Computed values

Crystal & Space group & Method & Result & experiment \\
\hline
ordered Zn$_{0.5}$Cd$_{0.5}$Te & P-4m2 & PET-OMAD-S (machine-learned potential) & shear modulus (Hill average) 18.05 GPa; Young's modulus (Hill average) 47.43 GPa; elastic constant C11 70.31 GPa; elastic constant C12 20.18 GPa; elastic constant C13 35.56 GPa; elastic constant C33 59.36 GPa & - \\
2H-silver aluminate & - & DFT-PBEsol & lattice constant a 2.882 Å; lattice constant c 12.18 Å; density 6.324 g/cm³; mean distance to the nearest neighbour 1.962 Å; shortest distance from O to its first shell of neighbours 1.920 Å; longest distance from O to its first shell of neighbours 2.088 Å & a = 2.896, c = 12.219 Å (2H, single crystal, X-ray diffraction) \\
CsCl-type cesium bromide & Pm-3m & PET-OMAD-S (machine-learned potential) & volume 38.1 Å³/atom & - \\
AgAlS2 & P3m1 & PBEsol on HSE06 bands+SOC & hole mobility at 300 K (in the basal plane) 13.46 cm²/(V s); hole mobility at 300 K (along c) 10.16 cm²/(V s); hole mobility at 300 K (along the stress) 10.16 cm²/(V s); hole mobility at 300 K (across the stress, on average) 13.46 cm²/(V s) & - \\